First-principles data

clean (111) surface of Cu2O, surface O atom (bonded to 3 Cu, and to Hf of the adsorbate; 0.3 Å above the adsorbate-free surface's top heavy atom; one of 2 alike) beside the adsorbed product of the step HfCl4 → HfCl3* + Cl*, coverage 0.81 per nm² by r2SCAN+rVV10 (remark: another termination may be more stable; the surface is metastable, as it has a lower form; the product may have lower forms) → shortest bond length O-Cu 1.93 Å, longest bond length O-Cu 2.13 Å, bond length O-Hf (to the adsorbate) 1.92 Å
gaseous Y(iPr-fmd)2⁻, singlet, anion of: bis(N,N'-diisopropylformamidinato)yttrium by ωB97X-D3(BJ) (remark: a ground state's spin is unsure; more diffuse functions might bind the anion more; the ion is at best metastable) → Hirshfeld charge on the Y atom -0.06 e, Hirshfeld charge on each N,N'-diisopropylformamidinato ligand -0.47 e